First-principles data

transition-state theory on r2SCAN-D4//PBE0-D3(BJ) predicts that the gas-phase reaction Hf(iBu)(NMe2)3 → HfH(NMe2)3 + Me2C=CH2 (remark: not checked against measurements) has a log10 of the high-pressure rate constant in s⁻¹ (200 °C) of -0.7, a log10 of the high-pressure rate constant in s⁻¹ (300 °C) of 1.7 and a log10 of the high-pressure rate constant in s⁻¹ (400 °C) of 3.4.